Calculated properties

Q: What does ωB97M-V without VV10//ωB97X-D3(BJ) give for gaseous WH2F2 (name: difluorodihydridotungsten) (remark: a ground state's spin is unsure)?
A: The electric dipole moment is 0.09 D.

Task: estimate the ωB97X-D3(BJ) result for gaseous Rh(SiH2Cl)(PF3)2.
Answer: electric dipole moment 1.39 D

Q: What does scalar-relativistic r²SCAN give for a pair of neutral Ar and Ca atoms in vacuum (positive sign corresponds to δ+ on Ca, lowest electronic state obtained)?
A: The electric dipole moment at an internuclear distance of 3 Å is -2.38 D, the electric dipole moment at an internuclear distance of 3.25 Å is -1.86 D, the electric dipole moment at an internuclear distance of 3.5 Å is -1.36 D, the electric dipole moment at an internuclear distance of 3.75 Å is -0.94 D and the electric dipole moment at an internuclear distance of 4 Å is -0.61 D.

Q: What does scalar-relativistic r²SCAN give for a pair of neutral P and Hg atoms in vacuum (positive sign corresponds to δ+ on Hg, lowest electronic state obtained)?
A: The electric dipole moment at an internuclear distance of 0.6 Å is 2.72 D, the electric dipole moment at an internuclear distance of 0.7 Å is -1.00 D, the electric dipole moment at an internuclear distance of 0.8 Å is 1.37 D, the electric dipole moment at an internuclear distance of 0.9 Å is 1.43 D, the electric dipole moment at an internuclear distance of 1 Å is -0.03 D and the electric dipole moment at an internuclear distance of 1.1 Å is 0.52 D.

Q: What does PBE0-D3(BJ) give for gaseous ReBr5?
A: The molecular dipole moment is 0.01 D, the energy of the highest occupied molecular orbital is -7.50 eV, the computed H-L gap is 2.93 eV, the ZPE correction to the electronic energy is 11.6 kJ/mol, the S°(298 K) is 452 J/(mol K) and the calculated harmonic wavenumber of the strongest IR absorption band is 249 cm⁻¹.

Task: estimate the PBE0-D3(BJ) result for gaseous Ru(mmp)2 (mmp: 1-methoxy-2-methyl-2-propoxo).
Answer: molecular dipole moment 0.01 D, energy of the highest occupied molecular orbital -4.84 eV, computed H-L gap 3.59 eV, ZPE correction to the electronic energy 837.7 kJ/mol, S°(298 K) 576 J/(mol K) and calculated harmonic wavenumber of the strongest IR absorption band 982 cm⁻¹

Q: What does ωB97M-V without VV10//ωB97X-D3(BJ) give for gaseous W(CO)5(NCMe) (name: (acetonitrile)pentacarbonyltungsten)?
A: The electric dipole moment is 8.65 D.

Task: estimate the PBE0-D3(BJ) result for gaseous GaCl3(SMe2).
Answer: molecular dipole moment 6.35 D, energy of the highest occupied molecular orbital -8.48 eV, computed H-L gap 7.48 eV, ZPE correction to the electronic energy 214.6 kJ/mol, S°(298 K) 453 J/(mol K) and calculated harmonic wavenumber of the strongest IR absorption band 427 cm⁻¹

Q: What does scalar-relativistic r²SCAN give for a pair of neutral Cr and As atoms in vacuum (positive sign corresponds to δ+ on As, lowest electronic state obtained)?
A: The electric dipole moment at an internuclear distance of 0.25 Å is 0.82 D, the electric dipole moment at an internuclear distance of 0.3 Å is 1.18 D, the electric dipole moment at an internuclear distance of 0.35 Å is 0.90 D, the electric dipole moment at an internuclear distance of 0.4 Å is -1.19 D, the electric dipole moment at an internuclear distance of 0.45 Å is -1.34 D and the electric dipole moment at an internuclear distance of 0.5 Å is -1.21 D.

Task: estimate the ωB97X-D3(BJ) result for gaseous RuH(C6H6)Cl.
Answer: electric dipole moment 6.32 D

Q: What does ωB97X-D3(BJ) give for gaseous Hf(OSiH2OSiH2OH)(N(CH3)2)3 (remark: a species has a lower, rearranged form)?
A: The electric dipole moment is 1.96 D.

Q: What does ωB97M-V without VV10//ωB97X-D3(BJ) give for gaseous AuMe2(PMe3) (name: dimethyl(trimethylphosphine)gold)?
A: The electric dipole moment is 5.71 D.

Q: What does scalar-relativistic r²SCAN give for a pair of neutral Ga and Y atoms in vacuum (positive sign corresponds to δ+ on Y, lowest electronic state obtained)?
A: The electric dipole moment at an internuclear distance of 1.3 Å is 6.58 D, the electric dipole moment at an internuclear distance of 1.4 Å is 6.60 D, the electric dipole moment at an internuclear distance of 1.5 Å is 6.62 D, the electric dipole moment at an internuclear distance of 1.6 Å is 6.66 D, the electric dipole moment at an internuclear distance of 1.8 Å is 6.80 D and the electric dipole moment at an internuclear distance of 2 Å is 2.02 D.

Task: estimate the ωB97M-V without VV10//ωB97X-D3(BJ) result for gaseous SiCl2(NH2)2 (name: diaminodichlorosilane).
Answer: electric dipole moment 2.29 D

Task: estimate the scalar-relativistic r²SCAN result for an isolated pair of neutral Na and Co atoms (lowest electronic state found, positive if the Co end is positive).
Answer: electric dipole moment at an internuclear distance of 1 Å -3.03 D, electric dipole moment at an internuclear distance of 1.1 Å -2.94 D, electric dipole moment at an internuclear distance of 1.2 Å -2.77 D, electric dipole moment at an internuclear distance of 1.3 Å -3.54 D, electric dipole moment at an internuclear distance of 1.4 Å -3.55 D and electric dipole moment at an internuclear distance of 1.5 Å -3.50 D

Q: What does PBE0-D3(BJ) give for gaseous MoCl5(hmds) (hmds: bis(trimethylsilyl)amido)?
A: The molecular dipole moment is 6.93 D, the energy of the highest occupied molecular orbital is -7.90 eV, the computed H-L gap is 3.12 eV, the ZPE correction to the electronic energy is 624.4 kJ/mol, the S°(298 K) is 700 J/(mol K) and the calculated harmonic wavenumber of the strongest IR absorption band is 846 cm⁻¹.

Q: What does ωB97X-D3(BJ) give for gaseous Si(OH)(OSiH3)2(OSiCl2(CH2CH2CH3))?
A: The electric dipole moment is 1.75 D.

Task: estimate the rev-vdW-DF2 result for gaseous Ti(C5Me5)(C3H3N2)3 (C3H3N2 has SMILES c1cn[n-]c1) (from the crystal with space group C2/c, 4 formula units per primitive cell).
Answer: electric dipole moment 4.17 D, mean Ti–N bond distance 2.074 Å and mean Ti–C bond distance 2.384 Å

Task: estimate the ωB97M-V without VV10//ωB97X-D3(BJ) result for gaseous Hf(EtCp)(NMe2)2 (name: bis(dimethylamido)(ethylcyclopentadienyl)hafnium).
Answer: electric dipole moment 0.57 D

Q: What does ωB97X-D3(BJ) give for gaseous SnCl2?
A: The electric dipole moment is 3.31 D.

Q: What does ωB97M-V without VV10//ωB97X-D3(BJ) give for gaseous SbCl5 (name: antimony pentachloride)?
A: The electric dipole moment is 0.00 D.

Task: estimate the ωB97M-V without VV10//ωB97X-D3(BJ) result for gaseous Zn(Me-amd)2 (name: bis(N,N'-dimethylacetamidinato)zinc).
Answer: electric dipole moment 0.00 D

Q: What does ωB97X-D3(BJ) give for gaseous Mo(OC6H5)(OH)Cl4?
A: The electric dipole moment is 5.09 D.

Q: What does PBE0-D3(BJ) give for gaseous HfCp(OiPr)3?
A: The molecular dipole moment is 1.22 D, the energy of the highest occupied molecular orbital is -6.91 eV, the computed H-L gap is 6.65 eV, the ZPE correction to the electronic energy is 990.9 kJ/mol, the S°(298 K) is 682 J/(mol K) and the calculated harmonic wavenumber of the strongest IR absorption band is 1205 cm⁻¹.

Q: What does rev-vdW-DF2 give for gaseous Al(C2H6Te)Cl3 (C2H6Te has SMILES C[Te]C) (from the crystal with space group Pbcm, 4 formula units per primitive cell)?
A: The electric dipole moment is 6.54 D, the lowest harmonic frequency is 21 cm⁻¹, the mean Al–Cl bond distance is 2.125 Å and the mean Al–Te bond distance is 2.739 Å.

Q: What does ωB97M-V without VV10//ωB97X-D3(BJ) give for gaseous SiMeBr (name: bromo(methyl)silicon)?
A: The electric dipole moment is 1.88 D.

Task: estimate the scalar-relativistic r²SCAN result for a pair of neutral V and Cu atoms in vacuum (positive sign corresponds to δ+ on Cu, lowest electronic state obtained).
Answer: electric dipole moment at an internuclear distance of 0.5 Å -2.65 D, electric dipole moment at an internuclear distance of 0.6 Å -2.71 D, electric dipole moment at an internuclear distance of 0.7 Å -3.54 D, electric dipole moment at an internuclear distance of 0.8 Å -4.11 D, electric dipole moment at an internuclear distance of 0.9 Å -4.53 D and electric dipole moment at an internuclear distance of 1 Å -4.74 D

Q: What does PBE0-D3(BJ) give for gaseous Pd(thd)2 (thd: 2,2,6,6-tetramethyl-3,5-heptanedionato)?
A: The molecular dipole moment is 0.00 D, the energy of the highest occupied molecular orbital is -6.15 eV, the computed H-L gap is 5.00 eV, the ZPE correction to the electronic energy is 1488.0 kJ/mol, the S°(298 K) is 801 J/(mol K) and the calculated harmonic wavenumber of the strongest IR absorption band is 1622 cm⁻¹.

Task: estimate the PBE0-D3(BJ) result for gaseous SiI(CH3)3.
Answer: μ 2.59 D, HOMO level -7.28 eV, computed H-L gap 6.92 eV, zero-point correction 293.5 kJ/mol and S°(298 K) 381 J/(mol K)

Task: estimate the PBE0-D3(BJ) result for gaseous Hf(nBu)Cl3.
Answer: molecular dipole moment 1.59 D, energy of the highest occupied molecular orbital -7.84 eV, computed H-L gap 6.19 eV, ZPE correction to the electronic energy 325.4 kJ/mol, S°(298 K) 482 J/(mol K) and calculated harmonic wavenumber of the strongest IR absorption band 393 cm⁻¹

Task: estimate the ωB97M-V without VV10//ωB97X-D3(BJ) result for gaseous Fe(C4H6)(CO) (name: (butadiene)(carbonyl)iron) (remark: spin-contaminated).
Answer: electric dipole moment 1.84 D

Task: estimate the PBE0-D3(BJ) result for gaseous In(CH2SiMe3)Cl2.
Answer: molecular dipole moment 4.35 D, energy of the highest occupied molecular orbital -8.10 eV, computed H-L gap 6.43 eV, ZPE correction to the electronic energy 366.4 kJ/mol, S°(298 K) 509 J/(mol K) and calculated harmonic wavenumber of the strongest IR absorption band 865 cm⁻¹